DFT (r2SCAN) run on L12 YPd3 (remark: without LO-TO splitting) finished: highest-frequency Γ mode without LO–TO splitting = 182 cm⁻¹
DFT (r2SCAN) run on ZnMnAlS4 (space group No. 74) (remark: without LO-TO splitting) finished: highest-frequency Γ mode without LO–TO splitting = 408 cm⁻¹
r²SCAN+rVV10 run on HgCd3Se4 (space group No. 215) (remark: without LO-TO splitting) finished: highest-frequency Γ mode without LO–TO splitting = 186 cm⁻¹
DFT (r2SCAN) run on BaMgZnS3 (space group No. 63) (remark: without LO-TO splitting) finished: highest-frequency Γ mode without LO–TO splitting = 348 cm⁻¹